Calculated properties

With r2SCAN molecular dynamics, we obtain for one impact of a neutral 50 eV Ar atom on Si0.5Ge0.5(100)-(2×1), with one Cl on each dimer atom (incident along the normal, aimed at a point 0.1 Å from the highest Si atom, on a line that passes 0.64 Å from Cl 1.9 Å above the top and 0.10 Å from Si at the top, slab at 0 K, depths below the host's highest atom, negative above it) (remark: the slab is thin for this impact; one trajectory, not a mean) a projectile depth in the 0.8 fs snapshot of -5.56 Å, a projectile depth in the 5 fs snapshot of -4.91 Å, a projectile depth in the 9.2 fs snapshot of -4.26 Å, a projectile depth in the 13.5 fs snapshot of -3.61 Å, a projectile depth in the 18.5 fs snapshot of -2.98 Å and a projectile depth in the 26 fs snapshot of -2.45 Å. Calculations on one impact of a neutral 25 eV He atom on bare W(100) surface (incidence along the surface normal, impact parameters of 1.16 Å and 1.63 Å with respect to two first-layer W atoms, surface temperature 0 K, depth counted downward from the top host atom) with r2SCAN molecular dynamics (remark: one trajectory, not a mean) yield a projectile depth in the 12.8 fs snapshot of 0.48 Å, a projectile depth in the 15.3 fs snapshot of 1.11 Å, a projectile depth in the 36 fs snapshot of 4.32 Å, a projectile depth in the 60.4 fs snapshot of 4.23 Å, a projectile depth in the 124.9 fs snapshot of 4.42 Å and a projectile depth in the 247.8 fs snapshot of 3.25 Å. With r2SCAN molecular dynamics, we obtain for one impact of a neutral 50 eV Ar atom on bare Mo(110) surface (approach at 55° from perpendicular, extrapolated incoming path passing two first-layer Mo atoms at 1.26 and 1.00 Å, target temperature 0 K, depth increasing inward from the highest host atom) (remark: one trajectory, not a mean) a projectile depth in the 26 fs snapshot of -1.81 Å, a projectile depth in the 30.4 fs snapshot of -1.47 Å, a projectile depth in the 40.1 fs snapshot of -1.10 Å, a projectile depth in the 45.5 fs snapshot of -1.16 Å, a projectile depth in the 51.7 fs snapshot of -1.59 Å and a projectile depth in the 68.1 fs snapshot of -3.19 Å. With r2SCAN molecular dynamics, we obtain for one impact of a neutral 25 eV Ar atom on bare Cu(100) surface (incidence along the surface normal, impact parameters of 0.95 Å and 1.75 Å with respect to two first-layer Cu atoms, surface temperature 0 K, depth counted downward from the top host atom) (remark: one trajectory, not a mean) a projectile depth in the 1.2 fs snapshot of -3.87 Å, a projectile depth in the 7.1 fs snapshot of -3.22 Å, a projectile depth in the 13 fs snapshot of -2.57 Å, a projectile depth in the 19 fs snapshot of -1.92 Å, a projectile depth in the 25.3 fs snapshot of -1.28 Å and a projectile depth in the 29.9 fs snapshot of -0.92 Å. With r2SCAN molecular dynamics, we obtain for one impact of a neutral 5 eV H atom on reconstructed variant of F-bearing amorphous Al₂O₃ (0° incidence (along the normal), aimed 0.1 Å from the top Al atom, passing an F 1.3 Å above the top at 0.84 Å and an Al at the top at 0.10 Å, slab temperature 0 K, depths from the uppermost host atom, positive into the slab) (remark: one trajectory, not a mean; a learned potential made the glass) a projectile depth in the 12.2 fs snapshot of -1.15 Å, a projectile depth in the 14.7 fs snapshot of -1.25 Å, a projectile depth in the 19.2 fs snapshot of -1.62 Å, a projectile depth in the 23.8 fs snapshot of -2.16 Å, a projectile depth in the 26.1 fs snapshot of -2.51 Å and a projectile depth in the 30.5 fs snapshot of -3.23 Å. Calculations on one impact of a neutral 50 eV Ne atom on bare silicon (100) with p(2×2) dimer buckling (normally incident, aimed 1.79 Å from a top-layer Si atom and 0.84 Å from one 1.4 Å deep, substrate temperature 0 K, depths relative to the highest substrate atom, negative above it) with r2SCAN molecular dynamics (remark: one trajectory, not a mean) yield a projectile depth in the 0.6 fs snapshot of -2.77 Å, a projectile depth in the 3.6 fs snapshot of -2.12 Å, a projectile depth in the 6.6 fs snapshot of -1.47 Å, a projectile depth in the 9.6 fs snapshot of -0.82 Å, a projectile depth in the 12.6 fs snapshot of -0.17 Å and a projectile depth in the 15.8 fs snapshot of 0.47 Å. With r2SCAN molecular dynamics, we obtain for one impact of a neutral 35 eV Ar atom on bare (100)-oriented MgO surface (incident along the normal, aimed at a point 0.1 Å from the middle of the widest gap between the top atoms, on a line that passes 1.40 Å from O at the top and 1.45 Å from Mg at the top, slab at 0 K, depths below the host's highest atom, negative above it) (remark: one trajectory, not a mean) a projectile depth in the 1 fs snapshot of -3.77 Å, a projectile depth in the 6 fs snapshot of -3.12 Å, a projectile depth in the 11 fs snapshot of -2.47 Å, a projectile depth in the 16 fs snapshot of -1.82 Å, a projectile depth in the 21.4 fs snapshot of -1.18 Å and a projectile depth in the 25.1 fs snapshot of -0.80 Å. Calculations on one impact of a neutral 25 eV Ar atom on fluorinated monoclinic HfO₂(-111) surface with 18.3 F atoms per nm² (normal incidence, trajectory passing 1.88 Å from a F atom 1.8 Å above the top and 1.18 Å from a F atom 1.2 Å above the top, slab at 0 K, depth measured down from the host's highest atom, negative above it) with r2SCAN molecular dynamics (remark: one trajectory, not a mean) yield a projectile depth in the 1.2 fs snapshot of -4.40 Å, a projectile depth in the 7.1 fs snapshot of -3.75 Å, a projectile depth in the 13.1 fs snapshot of -3.10 Å, a projectile depth in the 19.3 fs snapshot of -2.46 Å, a projectile depth in the 22.1 fs snapshot of -2.20 Å and a projectile depth in the 27 fs snapshot of -1.83 Å.